Bi10Mo3O24 (C2), (100) surface, ending in O over Bi and O, from the bulk band edges by r2SCAN -> electron affinity χ 3.47 eV
Rb$_2$SiAs$_2$ (Ibam, No. 72), (110) facet, top layer Rb, then As, from the bulk band edges by r²SCAN+rVV10 (remark: The ionisation energy lies outside the usual range, so it may be wrong) -> electron affinity χ 0.37 eV
LiMg$_4$Ru$_2$H$_{13}$ (P6$_3$/mmc, No. 194), (0001) facet, top layer MgH$_3$, then Ru, from the bulk band edges by r2SCAN -> electron affinity χ 2.13 eV
Ca$_2$PN$_3$ (Cmce, No. 64), (021) facet, top layer Ca, then N, Ca (out of CaN), N (out of CaN), P, N and Ca, from the bulk band edges by HSE06 -> electron affinity χ -0.84 eV
Cs2MnBr4 (Pnma), (001) surface, ending in Cs over 2 Br, from the bulk band edges by r²SCAN+U+rVV10 -> electron affinity χ 1.60 eV
Tb$_2$CuGe$_4$O$_{12}$ (P-1, No. 2), (010) facet, top layer O, then Ge, O and O, from the bulk band edges by r2SCAN (remark: 4f levels left out) -> electron affinity χ 5.56 eV
Ba$_2$Mn$_2$OSe$_2$F$_2$ (I4/mmm, No. 139), (103) facet, top layer MnO, then Se, from the bulk band edges by r2SCAN -> electron affinity χ 2.32 eV
In$_2$TeSe$_4$ (I4/m, No. 87), (100) facet, top layer Se, then Se and In$_2$Te, from the bulk band edges by r²SCAN+rVV10 -> electron affinity χ 4.69 eV
BaAgScTe$_3$ (P2$_1$/m, No. 11), (100) facet, top layer Ag, then Te, from the bulk band edges by HSE06 -> electron affinity χ 3.68 eV
AgBiFe2O6(O2) (P1), (111) surface, ending in O over half a plane of O and FeO, from the bulk band edges by HSE06 -> electron affinity χ 5.12 eV
YbTaO$_4$ (P2/c, No. 13), (010) facet, top layer 2 O, then Yb, from the bulk band edges by HSE06 -> electron affinity χ 4.22 eV
perovskite TbRhO$_3$, (100) facet, top layer 2 O, then Tb, from the bulk band edges by r2SCAN (remark: 4f levels left out) -> electron affinity χ 3.68 eV
pseudobrookite-type Al$_2$TiO$_5$, (011) facet, top layer O, then TiO, from the bulk band edges by r2SCAN -> electron affinity χ 3.64 eV
Zn2GeSiN4 (I-4), (110) surface, ending in N over ZnGe, from the bulk band edges by HSE06 -> electron affinity χ 2.97 eV
β-ZnC$_2$O$_4$, (011) facet, top layer O, then O and C, from the bulk band edges by HSE06 -> electron affinity χ 3.69 eV
Li$_3$TaO$_4$ (Pmn2$_1$, No. 31), (230) facet, top layer LiO (out of Li$_3$TaO$_4$), then Li$_2$TaO$_3$ (out of Li$_3$TaO$_4$) and Li$_3$TaO$_4$, from the bulk band edges by HSE06 -> electron affinity χ 0.55 eV
Y$_2$Zr$_8$O$_{19}$ (P-4m2, No. 115), (001) facet, top layer O, then Zr, O, O and Zr, from the bulk band edges by r2SCAN -> electron affinity χ 4.88 eV
Sr$_2$MgRhO$_6$ (I4/m, No. 87), (110) facet, top layer Sr$_2$O$_2$, then O, from the bulk band edges by HSE06 -> electron affinity χ 4.20 eV
monoclinic Dy$_2$O$_3$ (C2/m, No. 12), (100) facet, top layer DyO, then O, from the bulk band edges by HSE06 (remark: 4f levels left out) -> electron affinity χ -0.26 eV
Ti$_3$Sn$_2$O$_{10}$ (Cmm2, No. 35), (110) facet, top layer 5 O, then Ti$_2$Sn$_3$, from the bulk band edges by HSE06 -> electron affinity χ 5.37 eV
MnPSe$_3$ (R-3, No. 148), (0001) facet, top layer 3 Se, then P, from the bulk band edges by HSE06 -> electron affinity χ 3.79 eV
Ge$_7$Si$_{25}$ (P1, No. 1), (110) facet, top layer Ge$_4$Si$_4$, then GeSi$_7$, from the bulk band edges by r2SCAN -> electron affinity χ 4.14 eV
Sr$_2$HfGeO$_6$ (P4/mmm, No. 123), (110) facet, top layer a half-occupied layer of O, then Sr$_2$HfGeO$_2$, from the bulk band edges by HSE06 -> electron affinity χ 3.41 eV
LuYO$_2$(O$_2$) (Cm, No. 8), (100) facet, top layer O, then O and Lu, from the bulk band edges by r2SCAN -> electron affinity χ 2.41 eV
NbN (I4$_1$md, No. 109), (103) facet, top layer N, then NbN, from the bulk band edges by r2SCAN -> electron affinity χ 3.46 eV
BiSe$_2$ (C2/m, No. 12), (20-3) facet, top layer Se, then Se and Se, from the bulk band edges by HSE06 -> electron affinity χ 4.78 eV
Ag$_2$PdO$_2$ (Immm, No. 71), (001) facet, top layer AgO, then Pd, from the bulk band edges by r2SCAN -> electron affinity χ 4.58 eV
3R-CuInO$_2$, (11-20) facet, top layer CuInO$_2$, then CuInO$_2$, from the bulk band edges by HSE06 -> electron affinity χ 3.27 eV
MgZnSe$_2$ (R3m, No. 160), (01-18) facet, top layer MgZnSe$_2$, then MgZnSe$_2$, from the bulk band edges by HSE06 -> electron affinity χ 3.80 eV
Rb$_2$NaMnO$_4$ (P2$_1$/m, No. 11), (010) facet, top layer O, then Rb$_2$NaMnO$_2$, from the bulk band edges by r²SCAN+U -> electron affinity χ 2.60 eV
Cu$_2$GaAlS$_4$ (I-4, No. 82), (101) facet, top layer Cu, then S, Cu, S and Al, from the bulk band edges by r2SCAN -> electron affinity χ 3.65 eV
CuP$_{10}$ (P-1, No. 2), (-111) facet, top layer P, then 2 Cu, from the bulk band edges by r²SCAN+rVV10 -> electron affinity χ 3.90 eV